Cl₆PuZn (P3̄1m, trigonal) | HSE06 hybrid DFT | theoretical bandgap energy 2.6 eV
Ge₃Ir₆LaSi (P6̄m2, hexagonal) | r2SCAN meta-GGA | bare conduction-electron plasma energy Ep 2.77 eV | lowest of the three principal unscreened plasma energies 2.52 eV | ħω of the lowest plasmon 21.96 eV | αs (opaque sample) 49 % | visible light transmission (VLT) through a 10 nm film 22 % | spectral width of the indefinite-permittivity range 0.00 eV
NaHSO4 (P21/c) | r2SCAN meta-GGA | zz component of the Na electric-field-gradient tensor in its principal axis system 0.40 ×10²¹ V/m² | EFG asymmetry parameter η at the Na site 0.87 | magnitude of the Na quadrupole coupling constant 1.01 MHz | highest zero-field quadrupole resonance frequency of the Na nuclei 0.565 MHz | zz component of the H electric-field-gradient tensor in its principal axis system 2.89 ×10²¹ V/m² | EFG asymmetry parameter η at the H site 0.16
TlHgNbBr6 (P-31c) | r2SCAN+rVV10 | formation energy relative to the convex hull 113 meV atom⁻¹ | crystal binding energy relative to isolated atoms 2.89 eV atom⁻¹ | mass per unit volume 5.16 g/cm^3 | SOC-corrected formation energy -0.780 eV atom⁻¹
AlNb₆Ta (Pm3̄, cubic) | r2SCAN meta-GGA | bare conduction-electron plasma energy Ep 3.08 eV | ħω of the lowest plasmon 20.46 eV | Q_LSP (−ε′/ε″) at 633 nm 0.25 | αs (opaque sample) 33 % | visible light transmission (VLT) through a 10 nm film 16 % | average interband contribution to Im(ε) in the 800–2500 nm range 73
BiGeLa₄Te₂ (P2/m, monoclinic) | r2SCAN+rVV10 | occupied Ge 4p band center relative to the Fermi level -1.36 eV | number of 6s electrons per bismuth atom in filled states 1.5 | occupied Bi 6s band center relative to the Fermi level -10.76 eV | number of 6p electrons per bismuth atom in filled states 3.6 | occupied Bi 6p band center relative to the Fermi level -2.20 eV | number of 5s electrons per tellurium atom in filled states 1.6
Sc3NiZn2 (P4/mmm) | r2SCAN meta-GGA | ratio of absorption cross-section to particle volume for a small sphere suspended in water at wavelengths of 400 to 700 nm 18 μm²/μm³ | ratio of absorption cross-section to particle volume for a small sphere suspended in water at wavelengths of 700 to 1350 nm 11 μm²/μm³
BrI₂Zr (Cmcm, orthorhombic) | r2SCAN+rVV10 | Zr-site μ_spin magnitude (incl. SOC) 0.18 μ_B
Ni₄Ta₂Zn₃ (P3̄m1, trigonal) | r2SCAN meta-GGA | ε2 at 3 eV excluding the intraband (Drude) term 21 | ε2 at 5 eV excluding the intraband (Drude) term 9.2
Rb3NaCu2Cl8 (C2/m) | r2SCAN+rVV10 | NN Cu–Cl separation 2.16 Å | NN Na–Cl separation 2.68 Å | NN Rb–Cl separation 3.13 Å
AuBa₃Ge₂In₃ (P6̄2m, hexagonal) | r2SCAN meta-GGA | real part of the dielectric function at 633 nm -3.7 | ε″(633 nm) 24
Rb3AgMn2Br9 (P-3m1) | r2SCAN+U+rVV10 | average Bader charge of Rb 0.88 e | average Bader charge of Ag 0.63 e | average Bader charge of Mn 1.38 e | average Bader charge of Br -0.67 e
CuO₈W₂Y (P1̄, triclinic) | r2SCAN meta-GGA | mh* (14° from b) 2.4 m₀ | mh* (6° from a*) 3.8 m₀ | m* of holes at 7° from the c-axis 9.5 m₀
Pt₂Ta₃Ti₃ (Pmm2, orthorhombic) | r2SCAN meta-GGA | NN Ti–Ta separation 2.53 Å | shortest Ti–Ti bond length 2.53 Å | shortest Ta–Ta bond length 2.56 Å | NN Ti–Pt separation 2.83 Å
Y3Sc3Ni (C2/m) | r2SCAN meta-GGA | E_f 0.0 eV atom⁻¹
ZrNiGa2 (I4mm) | r2SCAN meta-GGA | 4d-projected local density of states at the Fermi level per eV per zirconium atom 0.73 | 3d-projected local density of states at the Fermi level per eV per nickel atom 0.36 | 4s-projected local density of states at the Fermi level per eV per gallium atom 0.020 | 4p-projected local density of states at the Fermi level per eV per gallium atom 0.14